Simulation summary

- bare Cu(111), surface Cu atom (bonded to 9 Cu, and to I of the adsorbate; level with the adsorbate-free surface's top heavy atom; one of 10 alike) beside reacted SnI4 (split into I2Sn (on Cu) and 2 × I (on Cu)), coverage 1.14 per nm²: r2SCAN on r2SCAN+rVV10 geometries (remark: other products may be lower) ground-state Bader charge of Cu 0.06 e, atoms-in-molecules (AIM) charge on Cu with the core vacancy present and its charge counted 0.57 e, difference between the highest and lowest initial-state Cu 2p3/2 shifts of like atoms 0.07 eV
- lone Cu atom on a substrate-free pristine 1T-ZrS₂ single layer, at its adsorption site: r2SCAN+rVV10 Bader charge of Cu 0.48 e, nearest-neighbor Cu–S distance 2.20 Å, nearest-neighbor Cu–Zr distance 2.93 Å
- ZrB2 in P6/mmm, Cu migration by the vacancy mechanism, on Zr's site, paired with a vacancy of Zr: DFT-r2SCAN Bader charge on Cu at the saddle point 0.15 e, Cu magnetic moment at the saddle point 0.0 μ_B, relaxation volume ΔV_rel at the transition state -0.8 Å3, minimum Cu-B distance at the transition state 2.17 Å, minimum Cu-Zr distance at the transition state 2.67 Å
- hafnium diboride (HfB₂) in P6/mmm, Cu-for-B substitution: DFT-r2SCAN Bader charge on Cu -0.89 e, local magnetic moment on Cu 0.0 μ_B, relaxation volume 9.2 Å3, shortest Cu-B interatomic distance 1.95 Å
- tungsten monocarbide (WC) in P6̄m2, Cuᵢ diffusion: DFT-r2SCAN Bader charge of Cu in the lowest-energy configuration -0.20 e, magnetic moment of Cu in the lowest-energy state 0.0 μ_B, relaxation volume in the lowest-energy state 13.2 Å3, shortest Cu–C interatomic distance in the most stable configuration 1.84 Å, shortest Cu–W interatomic distance in the most stable configuration 2.33 Å
- an extra Cu atom in amorphous GeO2, charge 0, mean over cells' lowest sites: DFT-r2SCAN (remark: a learned potential made the glass) Bader charge of Cu 1.25 e, total magnetic moment 1 μ_B
- Cu atom inserted into amorphous La₂O₃, charge state +2, ground-state site in each structural model, averaged over models: DFT-r2SCAN (remark: a learned potential made the glass) Bader charge of Cu 0.90 e, total magnetic moment 1 μ_B
- tungsten silicide (WSi₂) in I4/mmm, Cuᵢ diffusion: DFT-r2SCAN Bader charge of Cu in the lowest-energy configuration -1.93 e, magnetic moment of Cu in the lowest-energy state 0.0 μ_B, relaxation volume in the lowest-energy state 16.5 Å3, shortest Cu–Si interatomic distance in the most stable configuration 2.09 Å, shortest Cu–W interatomic distance in the most stable configuration 2.58 Å